c-silicon, Cdᵢ center, charge +1, spin 1/2, about Td symmetry, nucleus: Si with 4 Si at 2.35 to 2.36 Å, 4.72 Å from the atom with the most spin, mean of 4 alike | HSE (remark: this charge is never the stable one; probably depends on the cell's size) | net spin within the atom's Voronoi cell 0.003 electrons | s contribution to the site's PAW-sphere spin magnetisation 0.002 electrons
4H-silicon carbide, Cr_Si center, 4H polytype, charge -1, spin 3/2, on the quasi-cubic site of Si, about Cs symmetry, nucleus: Si with 4 C at 1.86 to 1.91 Å, 3.13 Å from the atom with the most spin | HSE | net spin within the atom's Voronoi cell 0.020 electrons | s contribution to the site's PAW-sphere spin magnetisation 0.004 electrons | p-orbital spin population in the atom's PAW sphere 0.006 electrons | Nd↑ − Nd↓ in the atom's PAW sphere 0.002 electrons
quartz (silica) (space group P3₂21, #154), Ga_Si center, charge 0, spin 1/2, about C1 symmetry, nucleus: Si with 4 O at 1.59 to 1.69 Å, 1.69 Å from the atom with the most spin | r2SCAN on HSE06 geometries (remark: HSE06, which gave the structure, may spread the hole too far) | net spin within the atom's Voronoi cell -0.012 electrons
β-silicon nitride, Fe_Si center, charge 0, spin 2, about Cs symmetry, nucleus: Si with 4 N at 1.73 Å, 3.05 Å from the atom with the most spin | r2SCAN on HSE06 geometries (remark: the ground state is unsure) | net spin within the atom's Voronoi cell 0.013 electrons
monoclinic HfO2 (space group P21/c), Si on Hf's site next to interstitial O, charge -1, spin 1/2, about C1 symmetry, nucleus: Si with 4 O at 1.63 to 1.66 Å, part of the defect, 3.09 Å from the atom with the most spin | HSE (remark: this charge is never the stable one) | net spin within the atom's Voronoi cell 0.012 electrons | s contribution to the site's PAW-sphere spin magnetisation -0.001 electrons | p-orbital spin population in the atom's PAW sphere 0.001 electrons | Nd↑ − Nd↓ in the atom's PAW sphere 0.007 electrons